Calculated properties

* cotunnite HfO2: PBE mean electron effective mass 0.97 electron masses
* trigonal Mg4GeHfO8 [P3m1]: PBEsol calculated smallest direct gap 3.441 eV
* CsCl-type IrAl: rev-vdW-DF2 volume 13.6 Å³ per atom
* PbHgS2 [P3m1]: optB88-vdW formation energy -0.42 eV per atom